DFT results

Task: estimate the HSE06 result for C substituting for Sn (next to 1 Ge and 3 Si) in Si8Ge3Sn5 (space group P1) (1 in 10).
Answer: ΔE_sub 2.41 eV